crystal  case  theory  remark  result
As DB [one Al, one Ga, one In back-bonded] near the Al2O3/As-terminated In0.5Ga0.5As(001) interface  1.0 Å into the In0.5Ga0.5As from interface 2, the lower As-terminated (001) face of In0.5Ga0.5As against Al2O3, total charge 0, reaction: As-H + HCl → As-Cl + H2  HISS  one path at one site in one model; an end point may not be fully relaxed; the climb out of an intermediate well exceeds this barrier; more than one step, with one saddle converged; not checked against measurements  Ea,fwd 0.11 eV
vacant O site near the boundary between non-crystalline HfO2 and non-crystalline SiO2  1.3 Å into the amorphous HfO2 from interface 2, total charge 0, reaction: the O vacancy + H2 → 2 H on its cations  r2SCAN meta-GGA  one path at one site in one model; not checked against measurements  Ea,fwd 0.10 eV; reverse activation energy 2.30 eV; reaction energy -2.20 eV
SiO2 on a Si(001) substrate  Si dangling bond (backed by three Si, a centre of the Pb family) near the interface, 0.9 Å into the Si from interface 1, total charge 0, reaction: Si-Cl + H2O → Si-OH + HCl  HSE06 hybrid DFT  one path at one site in one model; more than one step, with one saddle converged; not checked against measurements  Ea,fwd 1.61 eV
silicon dangling bond backed by one germanium, one oxygen and one silicon atom near the interface of HfO2/SiO2 on Si0.5Ge0.5(001) strained to the silicon lattice  0.7 Å into the Si0.5Ge0.5 from interface 1, the upper (001) face of Si0.5Ge0.5 against SiO2, total charge +1, reaction: Si-H + H on an anion → bare Si + H2  r2SCAN meta-GGA  one path at one site in one model; the same calculation in HSE06 missed its lab check  Ea,fwd 0.18 eV; reverse activation energy 0.28 eV; reaction energy -0.10 eV